SiH3–Cl bond-breaking step SiH3Cl* → SiH3* + Cl* on Si-terminated Mo3Si(110) with 3.0 CO nm⁻² preadsorbed, 1.35 nm² cell by r2SCAN+rVV10//rev-vdW-DF2 (remark: the same calculation in rev-vdW-DF2 missed its lab check on clean surfaces' barriers) => activation barrier from the adsorbed reactant 0.24 eV, reverse activation barrier from the separately adsorbed products 0.24 eV, energy of the transition state relative to the gas-phase reactant -1.40 eV, energy of the transition state less that on the clean surface, both relative to the gas 0.06 eV
amorphous In-Zn oxide (In:Zn = 1:1), O atom (bonded to 3 In and 2 Zn; 3.99 Å from the defect) at interstitial H (charge +1; as a hydroxyl; nearest metals Zn at 2.5 Å, In at 2.6 Å, In at 2.6 Å, In at 2.7 Å and In at 3.1 Å) by r2SCAN (remark: such values missed their lab check; a learned potential made the glass; includes a lasting rearrangement of the glass) => quadrupole coupling C_Q of ¹⁷O 1.11 MHz, field-gradient asymmetry η 0.21
N vacancy with added OH near the interface of Si3N4 on the polar faces of GaN, 1.4 Å into the GaN from interface 1, the Ga face, (0001), of GaN against Si3N4 by r2SCAN (remark: one site in one model; the passivant doesn't stay bonded at the defect; includes a wider rearrangement of the stack; not checked against measurements) => passivation reaction energy (negative if exothermic) exchanging atoms with O2 molecules and H2 molecules (Fermi level at mid-gap of GaN) -4.03 eV, passivation reaction energy (negative if exothermic) from H2O, releasing 1/2 H2 (Fermi level at mid-gap of GaN) -1.55 eV
4H-SiC in P63mc, vanadium (V, which isn't a vacancy) on Si's site next to a vacancy of C, 4H polytype, charge +2, spin 1/2, on the hexagonal site of C and the quasi-cubic site of Si, about Cs symmetry, nucleus: Si with 4 C at 1.87 to 1.89 Å, 3.11 Å from the atom with the most spin, mean of 2 alike by DD-PBE0 on HSE06 geometries (remark: the isotropic part lacks core polarization) => isotropic ²⁹Si hyperfine coupling a -18.6 MHz, axial ²⁹Si hyperfine coupling b (A∥ = a + 2b) -1.42 MHz
initially bare rutile GeO2(110) surface at HF coverage of 8.4 nm⁻², 1.07 nm² cell by RPBE//r2SCAN+rVV10 (remark: sensitive to the slab's thickness) => shift of the vacuum level from the unmodified surface (against the potential deep in the slab) 0.05 eV
reaction SiN(CH3)2* → N(CH3)2* + Si* on Ni/Si-terminated NiSi(010) (axes b < a < c) by harmonic transition-state theory on r2SCAN+rVV10//rev-vdW-DF2 (remark: the same calculation in rev-vdW-DF2 missed its lab check on barriers) => log10 of the forward rate constant in s⁻¹ (200 °C) 10.7, log10 of the forward rate constant in s⁻¹ (300 °C) 11.2, log10 of the forward rate constant in s⁻¹ (400 °C) 11.5, log10 of the backward rate constant in s⁻¹ (300 °C, per site at unit coverages) 11.1
thermal ALD of Cu on Cu(111) from Cu(hfac)(cod), then NH3, then H2, doses: 10 Pa for 2 s then 100 Pa for 10 s then 100 Pa for 10 s, with 5 s purges, cod: 1,5-cyclooctadiene, hfac: hexafluoroacetylacetonate by a mean-field microkinetic model on optB88-vdW//rev-vdW-DF2 (worse than guessing on published processes) (remark: this model missed its lab check; the precursor already loosens a ligand as it lands; the model has no sink for the precursor's carbon, so any that stays limits growth; self-limited growth, with solid C favoured) => net Cu growth per cycle (300 °C) 0.58 atoms/nm², net Cu growth per cycle (400 °C) 2.6 atoms/nm²
bare wurtzite ZnO(10-10), recoil ejection of O from the surface, kick 50° from the outward normal at a random open azimuth to the O atom, which has 3 O-Zn bonds to the surface and is outermost, 1.34 nm² cell at 0 K, one trajectory after a recoil of 9.661 eV by r2SCAN molecular dynamics (remark: may be off, as the trajectory didn't conserve energy well) => magnetic moment within the O's atomic spheres (at 7.75 fs) 0.00 μB, magnetic moment within the O's atomic spheres (at 15.37 fs) 0.00 μB, magnetic moment within the O's atomic spheres (at 25.42 fs) 1.02 μB, magnetic moment within the O's atomic spheres (at 36.67 fs) 1.19 μB, magnetic moment within the O's atomic spheres (at 52.91 fs) 1.34 μB, magnetic moment within the O's atomic spheres (at 74.55 fs) 1.51 μB
tungsten in Pm-3n, A15 structure, in shear on (001) along [110], other stresses relaxed by r2SCAN (remark: the structure may change to another form before the highest stress; past the first instability in r2SCAN) => true shear stress (at 29.8% shear strain) 21.5 GPa, true shear stress (at 31.5% shear strain) 21.5 GPa, true shear stress (at 35% shear strain) 22.0 GPa, true shear stress (at 38.5% shear strain) 22.8 GPa, true shear stress (at 42% shear strain) 23.2 GPa, true shear stress (at 43.8% shear strain) 22.8 GPa
amorphous Ga-Zn oxide (Ga:Zn = 2:1), O atom (bonded to 3 Ga; 3.63 Å from the defect) at interstitial H (charge +1; as a hydroxyl; nearest metals Ga at 2.4 Å, Zn at 2.4 Å, Ga at 2.6 Å, Ga at 3.1 Å and Ga at 3.3 Å) by r2SCAN (remark: such values missed their lab check; a learned potential made the glass) => quadrupole coupling C_Q of ¹⁷O 5.50 MHz, field-gradient asymmetry η 0.36
MoC in P-6m2, Cd migration by the vacancy mechanism, on Mo's site, paired with a vacancy of Mo by r2SCAN => Bader charge of Cd (at the transition state) 0.62 e, magnetic moment of Cd (at the transition state) 0 μB, relaxation volume (at the transition state) 3.7 Å³, shortest Cd-C distance (at the transition state) 2.19 Å, shortest Cd-Mo distance (at the transition state) 2.55 Å
rhodium in Fm-3m, step along [001] on the (110) surface, unreconstructed, one layer high by RPBE on rescaled PBEsol geometries (remark: the same calculation in r2SCAN+rVV10 missed its lab check; not converged with the slab's thickness or the k-mesh) => step formation energy per length (extrapolated to an isolated step from terraces 4.0 to 14.7 Å wide) 60.5 meV/Å
α-cristobalite SiO2(101) with 4.9 single silanols per nm², reaction O-Cr(acac)2* + H2O → O-Cr(OH)(acac)* + Hacac (co-reactant's ligand exchange; following O-H* + Cr(acac)3 → O-Cr(acac)2* + Hacac; the grafted Cr is bonded to one O and one OH of the surface), 1.63 nm² cell by transition-state theory on ωB97M-V//r2SCAN+rVV10 (remark: r2SCAN+rVV10 missed its lab check on barriers; a lower path may exist; the products lie above the transition state; the saddle may be that of another motion) => log10 of the rate of crossing the barrier in s⁻¹ (from the gas at 1 Torr, per free site, 100 °C) -3.6, log10 of the rate of crossing the barrier in s⁻¹ (from the gas at 1 Torr, per free site, 200 °C) -2.6, log10 of the rate of crossing the barrier in s⁻¹ (from the gas at 1 Torr, per free site, 300 °C) -1.9, log10 of the rate of crossing the barrier in s⁻¹ (from the gas at 1 Torr, per free site, 400 °C) -1.3, log10 of the rate constant of crossing the barrier in s⁻¹ (from the adsorbed state, 100 °C) -2.2, log10 of the rate constant of crossing the barrier in s⁻¹ (from the adsorbed state, 200 °C) 1.0
first transition state for NH3-assisted hydrolysis of the Ge–Si bond in Ge(SiH3)3-SiH3 (SiGe cluster model) in aqueous solution, 3 further explicit waters, etchant at 1 mol/L, direct path with no adduct; at this point: Ge-O forms and Ge-Si breaks by ωB97M-V/SMD//B3LYP-D4 => Ge-Si Wiberg bond order (bond to the leaving group) 0.53, intrinsic atomic orbital charge on the central Ge 0.21 e, intrinsic atomic orbital charge on the leaving Si 0.00 e, Ge-O Wiberg bond order (forming bond) 0.53
(La, V)-codoped t-ZrO2 (P42/nmc) with dopants on 9.38% and 9.38% of cation sites, respectively, stress-free, one quasi-random Zr26La3V3O64 cell by r2SCAN+rVV10 (remark: the tetragonal cell is distorted, and is tetragonal only on average) => volume per cation site 34.67 Å³
alpha-alumina in R-3c, interstitial Ta, charge +2, spin 1/2, about Ci symmetry, nucleus: Al with 6 O at 1.77 to 2.22 Å, 2.33 Å from the atom with the most spin, mean of 2 alike by r2SCAN on HSE06 geometries (remark: this charge is never the stable one; the isotropic part lacks core polarization) => isotropic ²⁷Al hyperfine coupling a -27.1 MHz, axial ²⁷Al hyperfine coupling b (A∥ = a + 2b) -0.75 MHz
nickel disilicide in Fm-3m, vacancy-mediated migration of Cu, on Ni's site, paired with a vacancy of Ni, rich limits set by the pure elements or spontaneous vacancies, ignoring other compounds by optB86b-vdW on r2SCAN geometries (remark: the same calculation in r2SCAN missed its lab check; an upper bound; diffusion in real samples may be far faster) => activation energy of diffusion with equilibrium vacancies (Ni-rich) 5.02 eV, activation energy of diffusion with equilibrium vacancies (Si-rich) 4.04 eV
gaseous Mg(NEtMe)2, name: bis(ethylmethylamido)magnesium by binary-encounter-Bethe (BEB) theory on Hartree-Fock orbitals with an ωB97M-V threshold (remark: not checked against measurements) => electron energy at the peak of the ionization cross section 73 eV
amorphous Ga2O3, O atom (bonded to 3 Ga; 2.71 Å from the defect) at an O vacancy (charge 0; the missing O was bonded to 3 Ga; nearest metals Ga at 1.4 Å, Ga at 1.6 Å, Ga at 2.3 Å, Ga at 3.1 Å and Ga at 3.6 Å) by r2SCAN (remark: not checked against measurements; a learned potential made the glass; with the core hole its sign may differ) => initial-state O 1s binding-energy shift (relative to its element's mean in the defect-free film) 0.60 eV, initial-state O 1s binding-energy shift (relative to the same atom without the defect) 0.34 eV
reaction Hf(N(CH3)2)2CpN* → Hf(N(CH3)2)CpN* + N(CH3)2* on Hf/N-terminated HfN(100) by harmonic transition-state theory on optB88-vdW//rev-vdW-DF2 (remark: the same calculation in rev-vdW-DF2 missed its lab check on barriers) => log10 of the forward rate constant in s⁻¹ (200 °C) 9.5, log10 of the forward rate constant in s⁻¹ (300 °C) 10.1, log10 of the forward rate constant in s⁻¹ (400 °C) 10.6, log10 of the backward rate constant in s⁻¹ (300 °C, per site at unit coverages) 5.4
ordered Mg0.25Zn0.75Se in P-43m, Cr-for-Zn substitution, an ordered alloy by r2SCAN with HSE06 band edges (remark: this method missed its lab check) => lowest stable charge -1 e
Si0.5Ge0.5(100)-(2×1), with one H on each dimer atom, etch step F2(g) → F (on a further Si) + F (on the site's own Si), with the surface's Ge-Si (the named bond) parted, and Ge-H formed (the first reaction of F2 near the Si-Ge back bond of (*Ge)2(*GeH)SiH), near the site: one Ge that starts bonded to Si at 2.39, Si at 2.40, Si at 2.44 and Ge at 2.45 Å, 1.22 nm² cell by r2SCAN+rVV10 (remark: this method missed its lab check on barriers; another bond may react more easily; no saddle was found; one random arrangement of the alloy) => activation barrier (from the start of the path) 0.00 eV
wurtzite AlN alloyed with Zn and Hf at 8.33% and 8.33% of the cation sites, respectively, (0001) film at -3% biaxial strain, one quasi-random Al40Zn4Hf4N48 cell, lowest unconstrained path found for polarization reversal in 48 formula units by HSE06 on r2SCAN+rVV10 geometries (remark: not checked against measurements) => switching barrier 91.6 meV per formula unit
interstitial Si near the interface of Si4O5N2 on Si(001), 4.4 Å into the amorphous Si4O5N2 from interface 1, bonded to 1 N + 1 O at charge +2, bonded to 1 H + 1 N + 1 O + 1 Si at charge 0 by HSE06 (remark: one site in one model) => net spin moment (charge state +2) 0.00 μB, length of the Si atom's shortest bond, to O (charge state +2) 1.874 Å, intrinsic atomic orbital (IAO) charge of the Si atom (charge state +2) 0.78 e